DFT results

Formula; Case; Theory; Remark; Result
amorphous In-Ga-Zn oxide (In:Ga:Zn = 3:1:1); "In atom (neighbours O at 2.06, 2.08, 2.29 and 2.35 Å; H at 1.75 Å; nearest metal Zn at 3.14 Å; 1.75 Å from the defect) at an O vacancy holding one H (charge -1; as H on metal; the missing O was bonded to 4 In; nearest metals In at 2.1 Å, In at 2.1 Å, In at 2.5 Å, In at 2.6 Å and In at 2.8 Å)"; r2SCAN; "such values missed their lab check, which had only other elements; a learned potential made the glass; it may ionize in a larger cell; metals trap two of the electrons, and in HSE06 such forms are almost never as stable as charge +1; the sign means little, as η is near 1"; "¹¹⁵In quadrupolar coupling constant C_Q 275 MHz; η_Q 0.96"
amorphous oxide of In and Ga in the atomic ratio 3:1; In atom (bonded to 5 O at 2.05 to 2.21 Å), defect-free, quenched sample 6; r2SCAN; "such values missed their lab check, which had only other elements; a learned potential made the glass"; "¹¹⁵In quadrupolar coupling constant C_Q 239 MHz; η_Q 0.50"
amorphous In-Ga oxide (In:Ga = 2:1); "In atom (bonded to 6 O; 3.76 Å from the defect) at an O vacancy with one H 2.6 Å away (charge -1; as H on metal; the missing O was bonded to 3 In and 1 Ga; the metals nearest to the vacant site are In at 1.7 Å, Ga at 2.2 Å, In at 2.2 Å, Ga at 2.5 Å and Ga at 3.5 Å)"; LAK on r²SCAN geometries; "such values missed their lab check, which had only other elements; a learned potential made the glass; metals trap two of the electrons, and in HSE06 such forms are almost never as stable as charge +1"; ¹¹⁵In quadrupolar coupling constant C_Q 63 MHz
amorphous InGaZnO_x (In/Ga/Zn molar ratio 3/2/1); "In atom (with a share of the trapped electrons; neighbours O at 2.10, 2.16 and 2.22 Å; nearest metal In at 2.90 Å; 1.87 Å from the defect) at an O vacancy (charge 0; the missing O was bonded to 3 In; nearest metals In at 1.9 Å, In at 1.9 Å, In at 2.5 Å, In at 3.0 Å and Ga at 3.4 Å)"; r2SCAN; "such values missed their lab check, which had only other elements; a learned potential made the glass"; "¹¹⁵In quadrupolar coupling constant C_Q 314 MHz; η_Q 0.38"
amorphous oxide of In and Zn in the atomic ratio 2:1; In atom (bonded to 6 O at 2.03 to 2.59 Å), defect-free, quenched sample 4; r2SCAN; "such values missed their lab check, which had only other elements; a learned potential made the glass"; "¹¹⁵In quadrupolar coupling constant C_Q -351 MHz; η_Q 0.58"
amorphous oxide of In and Ga in the atomic ratio 1:2; In atom (bonded to 5 O at 2.03 to 2.31 Å), defect-free, quenched sample 8; r2SCAN; "such values missed their lab check, which had only other elements; a learned potential made the glass; the sign means little, as η is near 1"; "¹¹⁵In quadrupolar coupling constant C_Q -185 MHz; η_Q 0.98"
In2O3 in the amorphous phase; "In atom (bonded to 4 O; 3.99 Å from the defect) at an O vacancy (charge +2; the missing O was bonded to 3 In; nearest metals In at 2.3 Å, In at 2.4 Å, In at 3.3 Å, In at 3.4 Å and In at 4.0 Å)"; LAK on r²SCAN geometries; "such values missed their lab check, which had only other elements; a learned potential made the glass; includes a lasting rearrangement of the glass"; ¹¹⁵In quadrupolar coupling constant C_Q 258 MHz
amorphous InGaZnO_x (In/Ga/Zn molar ratio 2/1/3); In atom (bonded to 5 O at 2.10 to 2.18 Å), defect-free, quenched sample 3; r2SCAN; "such values missed their lab check, which had only other elements; a learned potential made the glass"; "¹¹⁵In quadrupolar coupling constant C_Q 206 MHz; η_Q 0.62"
amorphous oxide of In and Ga in the atomic ratio 1:5; "In atom (bonded to 5 O; to 4 O without the defect; 3.05 Å from the defect) at an O vacancy (charge +2; the missing O was bonded to 1 In and 2 Ga; nearest metals Ga at 2.4 Å, Ga at 2.6 Å, In at 2.6 Å, In at 3.0 Å and Ga at 3.1 Å)"; r2SCAN; "such values missed their lab check, which had only other elements; a learned potential made the glass; includes a lasting rearrangement of the glass"; "¹¹⁵In quadrupolar coupling constant C_Q -308 MHz; η_Q 0.87"
amorphous InGaZnO_x (In/Ga/Zn molar ratio 10/1/1); "In atom (bonded to 5 O; 2.97 Å from the defect) at an O vacancy (charge +2; the missing O was bonded to 4 In; nearest metals In at 2.1 Å, In at 2.2 Å, In at 2.5 Å, In at 2.7 Å and In at 3.0 Å)"; HSE06 on r²SCAN geometries; "such values missed their lab check, which had only other elements; a learned potential made the glass; includes a lasting rearrangement of the glass"; ¹¹⁵In quadrupolar coupling constant C_Q 273 MHz
amorphous In-Ga-Zn oxide (In:Ga:Zn = 4:1:1); "In atom (bonded to 5 O; 3.74 Å from the defect) at interstitial H (charge -1; as H on metal; nearest metals Zn at 1.7 Å, In at 1.8 Å, Ga at 2.8 Å, In at 3.3 Å and In at 3.4 Å)"; LAK on r²SCAN geometries; "such values missed their lab check, which had only other elements; a learned potential made the glass; usually not the lowest form at this charge"; ¹¹⁵In quadrupolar coupling constant C_Q 119 MHz
amorphous oxide of In and Zn in the atomic ratio 5:1; "In atom (bonded to 4 O and 1 H; to 5 O without the defect; 2.18 Å from the defect) at an O vacancy holding two H (charge +2; as one H on metal and a hydroxyl; the missing O was bonded to 2 In and 1 Zn; nearest metals Zn at 1.8 Å, In at 2.2 Å, In at 2.5 Å, In at 3.4 Å and In at 3.4 Å)"; LAK on r²SCAN geometries; "such values missed their lab check, which had only other elements; a learned potential made the glass"; ¹¹⁵In quadrupolar coupling constant C_Q -249 MHz
amorphous InGaZnO_x (In/Ga/Zn molar ratio 2/3/1); "In atom (with a share of the trapped electrons; neighbours O at 2.14, 2.19 and 2.23 Å; nearest metal Ga at 2.99 Å; 1.63 Å from the defect) at an O vacancy (charge 0; the missing O was bonded to 1 In and 2 Ga; nearest metals In at 1.6 Å, Ga at 1.8 Å, Ga at 2.1 Å, In at 2.9 Å and In at 3.6 Å)"; HSE06 on r²SCAN geometries; "such values missed their lab check, which had only other elements; a learned potential made the glass; the sign means little, as η is near 1"; "¹¹⁵In quadrupolar coupling constant C_Q -201 MHz; η_Q 0.94"
amorphous InGaZnO_x (In/Ga/Zn molar ratio 5/1/6); In atom (bonded to 5 O at 2.08 to 2.19 Å) (the lower in coupling of 2 such), defect-free, quenched sample 6; r2SCAN; "such values missed their lab check, which had only other elements; a learned potential made the glass"; "¹¹⁵In quadrupolar coupling constant C_Q 43 MHz; η_Q 0.57"
amorphous InGaZnO_x (In/Ga/Zn molar ratio 2/1/2); In atom (bonded to 5 O at 2.04 to 2.20 Å), defect-free, quenched sample 6; r2SCAN; "such values missed their lab check, which had only other elements; a learned potential made the glass"; "¹¹⁵In quadrupolar coupling constant C_Q 248 MHz; η_Q 0.60"
amorphous oxide of In and Zn in the atomic ratio 1:2; "In atom (bonded to 6 O; 3.97 Å from the defect) at an O vacancy holding one H (charge +1; as H on metal; the missing O was bonded to 1 In and 3 Zn; nearest metals Zn at 1.9 Å, Zn at 2.0 Å, In at 2.3 Å, Zn at 2.6 Å and Zn at 3.4 Å)"; HSE06 on r²SCAN geometries; "such values missed their lab check, which had only other elements; a learned potential made the glass"; ¹¹⁵In quadrupolar coupling constant C_Q -132 MHz
amorphous InGaZnO_x (In/Ga/Zn molar ratio 1/2/1); In atom (bonded to 6 O at 2.03 to 2.46 Å), defect-free, quenched sample 7; r2SCAN; "such values missed their lab check, which had only other elements; a learned potential made the glass"; "¹¹⁵In quadrupolar coupling constant C_Q -246 MHz; η_Q 0.83"